Calculated properties

## low-cristobalite SiO2(101) (single-silanol coverage: 4.9 nm⁻²), gain peak (mostly the O-H stretch of hydrogen-bonded OH bonded to Hf and Si) in the infrared difference spectrum (after less before, reacting groups only, field normal to the surface, 20 cm-1 line width) of the step Hf-O-H* + InMe3 → Hf-O-InMe2* + CH4 (earlier: HfCl4 binds at O-H and loses Cl as HCl, then H2O replaces the grafted group's Cl with OH, releasing HCl (three times)), in-plane cell area of 1.6 nm²
r2SCAN+rVV10 results
remark: such values missed their lab check in r2SCAN+rVV10; the product may have lower forms
harmonic wavenumber: 3617 cm-1